First-principles data

r2SCAN+rVV10 shifted to the HSE06 gap run on Cs2Ac2USe6 (C2/m) finished: calculated onset above band gap = 0.72 eV, onset of direct absorption at 10 per μm = 3.91 eV, direct absorption at 589 nm = 0.00 per μm, efficiency of an ideal solar cell 0.5 μm thick by direct absorption = 3.9 %
r2SCAN+rVV10 run on Cs4OBr2 (I4/mmm) finished: nearest neighbours (Cs–O) = 2.77 Å, nearest neighbours (Cs–Br) = 3.71 Å
r²SCAN run on Sr5Ge2Sb (I4/mcm) finished: field gradient Vzz (Ge) = 14.2 ×10²¹ V/m², field gradient's asymmetry (Ge) = 0.15, quadrupole coupling size (Ge) = 67.5 MHz, highest NQR line (Ge) = 11.2 MHz, field gradient Vzz (Sb) = 4.76 ×10²¹ V/m², field gradient's asymmetry (Sb) = 0.00
r2SCAN+rVV10 run on La6Co2Pd (P-31m) finished: formation energy = -0.09 eV/atom